Computed values

lead-doped tetragonal HfO₂ (space group P42/nmc) with Pb on 6.25% of its cation sites and compensating vacancies on 3.12% of its O sites, cell and ions relaxed to zero stress, single Hf₃₀Pb₂O₆₂ SQS cell by DFT-r2SCAN (remark: the same calculation in r2SCAN+rVV10 missed its lab check; the tetragonal cell is distorted, and is tetragonal only on average) → mean static dielectric constant at fixed strain 29.0, lowest principal low-frequency permittivity at constant strain, electronic plus ionic 24.8, intermediate principal static dielectric constant at constant strain 29.2, highest principal static relative permittivity at constant strain 33.0
gas-phase dissociative ionization e⁻ + Si(NMe2)4 → Si(NMe2)3⁺ + NMe2 + 2 e⁻ by B2GP-PLYP-D3(BJ)//ωB97X-D3(BJ) (remark: not checked against measurements) → 0 K thermochemical threshold energy 9.00 eV
zirconium diboride in P6/mmm, nickel incorporated on the boron sublattice (Ni_B), Δμ_i ≤ 0 and vacancy E_f ≥ 0 as the only bounds on the rich limits, no limits from other compounds by PBEsol on r²SCAN geometries (remark: not checked against measurements; may not be converged with the cell's size) → heat of solution of bulk nickel at the Zr-rich limit 0.43 eV, heat of solution of bulk nickel at the B-rich limit 2.05 eV
3C-SiC in F-43m, vacancy of Si next to interstitial H, 3C polytype, charge -1, spin 1, about C3v symmetry, nucleus: Si with 4 C at 1.83 to 1.91 Å, 1.83 Å from the atom with the most spin, mean of 6 alike by DD-PBE0 on HSE06 geometries → spin-up minus spin-down electron count in the atom's Voronoi cell 0.010 electrons
m-hafnium oxide, zirconium incorporated on the hafnium sublattice complexed with nitrogen at an interstitial site (Zr_Hf–Nᵢ), charge +1, C1 symmetry, atom: the defect's N, with 2 O, 1 Zr and 1 Hf as neighbours by DFT-r2SCAN → largest principal self-force constant with all other atoms frozen 26.0 eV/Å², on-site force constant along the intermediate principal axis (all other atoms fixed) 17.4 eV/Å², on-site force constant along the softest direction (all other atoms fixed) 13.5 eV/Å²
amorphous ternary oxide containing indium and zinc in a mole ratio of 1 to 1, In atom (bonded to 5 O and 1 H; to 5 O without the defect; 1.96 Å from the defect) at interstitial H (charge -1; as H on metal; nearest metals In at 2.0 Å, In at 2.0 Å, Zn at 2.8 Å, In at 2.9 Å and In at 3.8 Å) by DFT-r2SCAN (remark: not checked against measurements; a learned potential made the glass; usually not the lowest form at this charge; without the cell's charged background, about 0.2 eV higher per unit of positive charge; with the core hole its sign may differ) → initial-state contribution to the In 1s binding energy shift from the average over In atoms in the defect-free film 0.23 eV, initial-state In 1s core-level shift (CLS) from the same atom's binding energy in the pristine structure -0.24 eV
bare W(110) versus amorphous Si₃N₄ with surface densities of 4.3 nm⁻² NH₂ and 4.3 nm⁻² NH, initial uptake of tricarbonyl(cycloheptatriene)molybdenum after the inhibitor trimethoxy(propyl)silane (100 Pa; a full layer wherever it stays), precursor pressure at the surface 10 Pa by transition-state theory on rev-vdW-DF2//r²SCAN+rVV10 (no better than guessing on published processes) (remark: this method missed its lab check on sticking probabilities; first steps on ideal surfaces, not a film's selectivity; one patch of a glass that a learned potential made; the slab has a lower form; this approach missed its lab check on selectivity) → log10(R_W(110)/R_Si₃N₄) for uptake at 150 °C 1.5
threefold-coordinated Ga atom with one dangling bond and three N neighbours, near the interface between Si₃N₄ and the polar faces of GaN, 0.6 Å into the GaN from interface 1, the Ga face, (0001), of GaN against Si3N4, total charge 0, reaction: Ga-H → bare Ga + H on a nearby anion by RPBE + transition-state theory with a kT/h prefactor (remark: one path at one site in one model; not checked against measurements) → log10(k_forward [s⁻¹]), ZPE included, at 125 °C -2.5, log10(k_forward [s⁻¹]), ZPE included, at 400 °C 4.0
gaseous RuH2Cl, name: chlorodihydridoruthenium by ωB97M-V//ωB97X-D3(BJ) (remark: a species has a lower, rearranged form) → E(anion, optimized) − E(anion, neutral geometry) -0.83 eV
Sn-alloyed anatase TiO₂ with 1 Sn on the Ti sublattice per 8 formula units, at zero stress by r²SCAN+rVV10 (remark: this method missed its lab check; these methods wrongly put other TiO2 phases below rutile) → total-energy difference (this phase minus rutile) 29.7 meV per formula unit
O* on EtCp-precovered Rh(111) (1.9 EtCp/nm²), in-plane cell area 1.57 nm² by r²SCAN+rVV10//rev-vdW-DF2 (remark: the same calculation in rev-vdW-DF2 missed its lab check on clean surfaces; the slab's lower magnetic state isn't used; the clean surface's cell may differ in width) → coverage-induced change in adsorption energy from the clean surface (positive if weaker) 0.09 eV
the reaction MoO2(C2H5)Cl* + H* → MoO2Cl* + C2H6* on Mo(110) by harmonic transition-state theory on optB88-vdW//rev-vdW-DF2 (remark: the same calculation in rev-vdW-DF2 missed its lab check on barriers; further bonds break past the saddle) → log₁₀(k_1/s⁻¹), forward step, per site with θ = 1 for each adsorbed reactant, T = 200 °C 1.0, log₁₀(k_1/s⁻¹), forward step, per site with θ = 1 for each adsorbed reactant, T = 300 °C 3.2, log₁₀(k_1/s⁻¹), forward step, per site with θ = 1 for each adsorbed reactant, T = 400 °C 4.8, base-10 logarithm of the per-site reverse rate constant in s⁻¹ at 300 °C and unit coverages 4.6
RuH₂(PF₃)₂/Ru(0001) adsorption system by rev-vdW-DF2 (remark: a ligand is bound by another atom than usual) → maximum Ru-H bond length within the adsorbate 1.85 Å
the first transition state in the aqueous cleavage of the Si-O bond of Si(OH)3-OH by HCl, 3 further explicit waters, etchant at 1 mol/L, its parts already together, associative path; at this point: Si-Cl forms and 2 H transfers by B3LYP-D4/C-PCM → Si–O distance to the leaving group 1.744 Å, imaginary-mode frequency ν_i (magnitude) 105 cm⁻¹, length of the partially formed Si-Cl bond 2.697 Å, angle between the forming bond and the leaving-group bond 179 deg
initially clean W(110) after adsorption of 4.7 H atoms per nm², reaction H(g) → H(surface), surface area of 0.85 nm² per cell by r²SCAN+rVV10 (remark: this method missed its lab check) → avg. reaction energy, zero to current coverage -3.20 eV
Ga-substituted wurtzite Al₀.₈₃Sc₀.₁₇N (8.33% cation-site substitution), cell and ions relaxed to zero stress, single Al₃₆Sc₈Ga₄N₄₈ SQS cell by DFT-PBEsol → ε_⊥(0) relative to c at fixed strain 9.31, static dielectric constant parallel to c at constant strain, ε_∥^S 11.67
antipolar Pbca Hf₀.₅Zr₀.₅O₂ (100) slab in vacuum (6 cation layers), indexing cell: 10.0 × 5.2 × 5.1 Å, cation order: alternating Hf/Zr planes, biaxial strain: -3%, adsorbates: none by r²SCAN+rVV10 (remark: not checked against measurements) → ΔE_bulk of the parent crystal at the same strain vs. the strain-free m-phase (P21/c) 104.8 meV per cation
one Ge atom filling a single Si vacancy 0.6 Å beneath the Co/Si-terminated (100) facet of CoSi by r²SCAN+rVV10 on rescaled rev-vdW-DF2 geometries (remark: the same calculation in rev-vdW-DF2 missed its lab check on pure metals; the slab may have a lower magnetic state) → E_seg (vs. equivalent site 4.4 Å deep, negative when this site is preferred) -0.45 eV
gas-phase reaction Hf(CH3O)3Cp + Si(OH)2(OSiH3)2 → Hf(OSi(OH)(OSiH3)2)(CH3O)2Cp + CH3OH, second reactant: a molecular model of a geminal silanol; surface modeled: silica by ωB97M-V//ωB97X-D3(BJ) (remark: not checked against measurements) → enthalpy of reaction at 298 K -38.1 kJ mol⁻¹, free enthalpy of reaction Δ_rG at 100 °C and 1 bar -17.7 kJ mol⁻¹, free enthalpy of reaction Δ_rG at 200 °C and 1 bar -12.3 kJ mol⁻¹, free enthalpy of reaction Δ_rG at 300 °C and 1 bar -7.0 kJ mol⁻¹, free enthalpy of reaction Δ_rG at 400 °C and 1 bar -1.6 kJ mol⁻¹
gaseous BH(NHMe)2⁺, doublet, cation of: bis(methylamino)borane by ωB97X-D3(BJ) → E_ZPE 3.340 eV
NbCl₅/anatase-TiO₂(101), clean surface, molecular adsorption, coverage 0.86 nm⁻² by rev-vdW-DF2//r²SCAN+rVV10 (remark: not checked against measurements; at best metastable, as a reacted form is lower in r2SCAN+rVV10) → E_slab+ads − E_slab − E_ads,free -1.64 eV
w-aluminum nitride, zirconium incorporated on the aluminum sublattice (Zr_Al) by r²SCAN with HSE06 band edges (remark: less sure for a partly filled d or f shell; the host's gap may be too narrow; this method missed its lab check) → trap level E_t − E_v (+/0) 4.71 eV, donor ionization energy (+/0) 0.89 eV, acceptor ionization energy (0/-) 5.27 eV, trap depth E_c − E_t (0/-) 0.33 eV
Ag_4 on monolayer h-BN, unreacted on the surface by rev-vdW-DF2 (remark: the same calculation in r2SCAN+rVV10 missed its lab check) → energy of the heaped or upright form less the flat-lying form -0.15 eV
dissociation step *CHC → *CH + *C on the (100) facet of HfN terminated by both Hf and N by harmonic transition-state theory on optB88-vdW//rev-vdW-DF2 (remark: the same calculation in rev-vdW-DF2 missed its lab check on barriers; the program warned about an electronic state) → log10 of the forward rate coefficient in s⁻¹ at 200 °C -16.4, log10 of the forward rate coefficient in s⁻¹ at 300 °C -11.4, log10 of the forward rate coefficient in s⁻¹ at 400 °C -7.8, base-10 logarithm of the per-site reverse rate constant in s⁻¹ at 300 °C and unit coverages 4.3